compound, space group, theory, result
rhombohedral Sr₂Au₆AlSi, "R3̄m, no. 166", DFT-r2SCAN, L* value 82; colour parameter a* 0.00; CIE b* 10; chroma in the CIE L*a*b* colour space 10
trigonal BaInVF₆, "P3m1, no. 156", r2SCAN+U, K_0 46 GPa
Hf2IrPd, C2/m, DFT-r2SCAN, imaginary part of the interband dielectric function at 0.5 eV 73; imaginary part of the interband dielectric function at 0.75 eV 40; imaginary part of the interband dielectric function at 1 eV 32; imaginary part of the interband dielectric function at 1.25 eV 27; imaginary part of the interband dielectric function at 1.5 eV 21; imaginary part of the interband dielectric function at 2 eV 19
Ni2PdPt, Cmmm, DFT-r2SCAN, Fermi-level density of states 0.91 per eV per atom
hexagonal VNi₇, "P6̄m2, no. 187", DFT-r2SCAN, logarithmic volume derivative of the magnetic moment 5.96; bulk modulus −V(∂P/∂V) 224 GPa
orthorhombic Sr₃In₃Ga₂, "Cmcm, no. 63", DFT-r2SCAN, reflectance at 450 nm 61 %; reflectance at 550 nm 59 %; reflectance at 633 nm 56 %; reflectance at 650 nm 56 %
orthorhombic Bi₂Te₃, "Fmm2, no. 42", r2SCAN+rVV10, shortest Bi–Te bond length 3.05 Å
Ce3Y2ThN6, C2/m, DFT-r2SCAN, volume per atom 16.1 Å3/atom